Calculations on the reaction C10H23Si* + H2 → C10H24Si + H* at a full inhibitor layer of (dimethylamino)dimethyl(octyl)silane (bound by SiMe2(nOct)(NMe2) + H* → SiC10H23* + C2H7N; 0.7 per nm²) on methylated amorphous SiO2 with 2.8 Si-CH3/nm² and 1.4 OH/nm² (model of SiOCH) (1.45 nm² supercell, gas pressure 10 Pa) with transition-state theory on HSE06-D3(BJ)//r2SCAN+rVV10 (remark: r2SCAN+rVV10 missed its lab check on layers' densities and losses; one patch of a glass that a learned potential made; the slab may have a lower form) yield an Arrhenius activation energy for product desorption into the gas phase at 250 °C of 0.94 eV and a log10(k_des/s⁻¹) of the gaseous product at 250 °C of 9.4.